Computed values

| compound | case | method | remark | ¹³C Fermi contact term a [MHz] | ¹³C anisotropic hyperfine parameter b (A∥ = a + 2b) [MHz] |
|---|---|---|---|---|---|
| zincblende SiC | Si on the C site, 3C polytype, charge +1, spin 1/2, about Cs symmetry, nucleus: C with 4 Si at 1.85 to 1.91 Å, 3.15 Å from the atom with the most spin, mean of 2 alike | r2SCAN on HSE06 geometries | in a test radical the isotropic part was over 25% off the all-electron value | 15.7 | 7.45 |